Computed values

PBEsol run on wurtzite Al₀.₆₇Sc₀.₃₃N alloyed with Y at 16.7% of the cation sites, (0001) thin film, in-plane biaxial strain -2%, one Al₂₄Sc₁₆Y₈N₄₈ quasirandom supercell, homogeneous ferroelectric switching along the path through the planar h-BN-like configuration (remark: the same calculation in r2SCAN+rVV10 missed its lab check; real films switch at far lower fields) finished: ideal coercive field from the steepest point of the switching energy profile, forward = 30.5 MV/cm, backward intrinsic coercive field (maximum-slope estimate from the switching path) = 30.3 MV/cm
r2SCAN run on wurtzite ZnO alloyed with Be at 8.33% of the cation sites, (0001) thin film, in-plane biaxial strain +1%, one Zn₄₄Be₄O₄₈ quasirandom supercell, homogeneous ferroelectric switching along the path through the planar h-BN-like configuration (remark: the same calculation in r2SCAN+rVV10 missed its lab check; real films switch at far lower fields) finished: ideal coercive field from the steepest point of the switching energy profile, forward = 25.8 MV/cm, backward intrinsic coercive field (maximum-slope estimate from the switching path) = 25.6 MV/cm
PBEsol run on Gd/F co-substituted polar orthorhombic ZrO₂, Gd at 12.5% of the cation sublattice and F at 6.25% of the anion sublattice, zero stress, single Zr₂₈Gd₄O₆₀F₄ SQS cell, homogeneous polarization switching with polar and spacer layers interchanged (remark: the same calculation in r2SCAN+rVV10 missed its lab check; real films switch at far lower fields) finished: ideal coercive field from the steepest point of the switching energy profile, forward = 10.0 MV/cm, backward intrinsic coercive field (maximum-slope estimate from the switching path) = 4.6 MV/cm
LDA run on polar orthorhombic (Pca21) HfO2 with Mg on 3.12% of the cation sites and W on 3.12% of the cation sites, stress-free, one quasi-random Hf30MgWO64 cell, uniform polarization reversal through the tetragonal structure (remark: the same calculation in r2SCAN+rVV10 missed its lab check; the tetragonal structure is no minimum here, so the path may pass by others; real films switch at far lower fields) finished: ideal coercive field from the steepest point of the switching energy profile, forward = 17.2 MV/cm, backward intrinsic coercive field (maximum-slope estimate from the switching path) = 16.5 MV/cm